Computed values

compound  case  functional  remark  (0/-1) charge transition level above the VBM of 4H-SiC [eV]
O vacancy with added 2 H near the interface of SiO2 on the polar faces of 4H-SiC (model 3)  0.8 Å into the amorphous SiO2 from interface 1, the Si face, (0001), of 4H-SiC against SiO2  DFT-HSE06  one site in one model; one charge is only metastable; this method missed its lab check  3.50